{"compound": "α-cristobalite SiO2(101) with 2.4 OSiMe3 and 2.4 OH per nm²", "system": "O atom (in CO2; bonded to C, and to Si of the surface; accepting an H bond from O) of reacted CO2 (turned into C2H3O2 (with CH3 from the slab, on Si)), coverage 0.61 per nm²", "method": "r2SCAN on r2SCAN+rVV10 geometries", "remark": "one of several forms of this termination; other products may be lower", "ground-state q_Bader(O) [e]": -1.39, "final-state partial charge on O from Bader analysis, including the charge of the core hole [e]": -0.80, "core-hole-induced increase in the adsorbate's Bader electron count (overestimates CT)": 0.41}